Task: estimate the CCSD(T)//ωB97X-D3(BJ) result for the gas-phase dissociative electron attachment e⁻ + TiCl2(OEt) → TiCl(OEt) + Cl⁻ (remark: not checked against measurements).
Answer: thermochemical reaction threshold ΔE(0 K) 1.30 eV